Formula	Space group	Case	Method	Remark	Result
GaBNSb	P3m1	+2.4% biaxial strain in the (0001) plane	DFT (r2SCAN)	-	volume per atom 16 A^3/atom
MgHgGe2As4	I-4	-1.2% uniaxial strain along [001]	DFT (PBEsol)	-	lowest zone-center optical phonon frequency (negative if imaginary) 35.60 cm-1
β-HfMo2O8	C2/c	-1% biaxial strain in the (001) plane	B3PW91	-	theoretical bandgap 4.7 eV
HfRuNiSi2	I-4m2	-	HISS	-	electronic density of states near the Fermi level (within about 0.2 eV) 0.297 states/eV per atom
Zn2InGa3O8	R-3m	-	GW (G₀W₀@r2SCAN)	-	theoretical bandgap 4.1 eV
Mg3IrAu2	P4/mmm	-	hybrid DFT (HSE06)	-	bulk modulus B_0 104 GPa
Ag2VPO6	C2/m	at 4 GPa	DD-RSH-CAM+SOC	-	theoretical bandgap 4.5 eV
Ta3WN4	P-6m2	-	DFT (PBEsol)	-	bulk modulus B_0 374 GPa
HfZrNbTe6	P3m1	+0.8% biaxial strain in the (0001) plane	HSE03	-	electronic density of states near the Fermi level (within about 0.2 eV) 0.381 states/eV per atom
Li4AgCl5	R3m	-1% uniaxial strain along [1-100]	DFT (r2SCAN)	-	ΔE vs. the undeformed cell 0.133 meV/atom; longitudinal stress in uniaxial tension (+) or compression (−) -0.194 GPa
LiNbTeO6	R3	-	DD-RSH-CAM	-	theoretical bandgap 4.9 eV
vacancy-ordered double perovskite Cs2SnBr6	-	-	AM05	-	volume per atom 35 A^3/atom
CdAuSn	F-43m	on the lattice of AgAuSn	DFT (PBEsol)	-	lowest zone-center optical phonon frequency (negative if imaginary) 127.3 cm-1; electron-phonon coupling constant λ 0.340; electronic MFP λ_e (T = 300 K) 17.67 nm
NbVB8	C2/m	at 6 GPa	CHGNet 0.3.0 (machine-learned potential)	without LO-TO splitting	ω_max(Γ) 899 cm-1
Cd2Al2O5	Ima2	-	DFT (r2SCAN)	-	formation energy per atom -2.3 eV atom⁻¹
BaGa2B2O7	R32	-	SevenNet-l3i5 (machine-learned potential)	without LO-TO splitting	ω_max(Γ) 1190 cm-1
Ti2MoC2Si	P63mc	-	PET-OMAD-S (machine-learned potential)	-	lowest zone-center optical phonon frequency (negative if imaginary) 83.20 cm-1
Li2CdI4	C2/m	-	LC-ωPBE	-	volume per atom 33 A^3/atom
YSnAs2	P4/mmm	-	hybrid DFT (HSE06)	-	theoretical bandgap 0.0 eV
MgSn5	P-6m2	-	DFT (r2SCAN)	-	density ρ 6.540 g cm⁻³; ⟨d_NN⟩ 3.233 Å; cell parameter a 3.331 Å; c-axis lattice parameter 16.32 Å; ⟨d_NN⟩ (Sn site, 12-fold coordination) 3.352 Å
BaMg2S3	Immm	-	DFT (r2SCAN)	-	m_h* (harmonic average over directions) 0.537 m₀
Sn4C5	I4/m	-	DFT (PBEsol)	-	formation energy per atom 1.7 eV atom⁻¹
SnHg4Se5	I-4	-	DFT (r2SCAN)	-	volume per atom 31 A^3/atom
Ba2SrZn	P4mm	-	HSEsol+SOC	-	theoretical bandgap 0.0 eV
B20 CoSi	-	-	TPSS	-	theoretical bandgap 0.0 eV
Ta2WB6	R-3m	-	DFT (r2SCAN)	-	density ρ 12.49 g cm⁻³; ⟨d_NN⟩ 1.955 Å; cell parameter a 5.291 Å; c-axis lattice parameter 10.05 Å; average distance between Ta and its 12 nearest neighbours 2.436 Å; average distance between W and its 12 nearest neighbours 2.426 Å
TaMoNb4W6	I4/mmm	-	hybrid DFT (HSE06)	-	longitudinal sound speed in the polycrystalline material 5.053 km/s; polycrystalline transverse sound velocity 2.396 km/s; elastic Debye temperature θ_D 315.4 K
Ba4SiGeS4Se4	Pm	+1.5% uniaxial strain along [010], other dimensions held	DFT (r2SCAN)	-	total (electronic + ionic) dielectric constant 13
Sn3Si6C	Imm2	at 2 GPa	rSCAN	-	electronic density of states near the Fermi level (within about 0.2 eV) 0.117 states/eV per atom
Mg6ZrS8	Fm-3m	-	PET-OMAD-S+D3(BJ) (machine-learned potential)	-	arithmetic mean of the Voigt and Reuss shear moduli 52.87 GPa; VRH-averaged elastic modulus E 129.3 GPa; elastic stiffness coefficient c11 152.4 GPa; elastic stiffness coefficient c12 40.40 GPa; elastic stiffness coefficient c44 50.87 GPa; Poisson's ratio from the Hill-averaged bulk and shear moduli 0.223
PtGeS	P213	-	optB88-vdW	-	volume per atom 18 A^3/atom
GeBiTe2Se	C2	-	PET-OMat-S+D3(BJ) (machine-learned potential)	-	lowest zone-center optical phonon frequency (negative if imaginary) 19.84 cm-1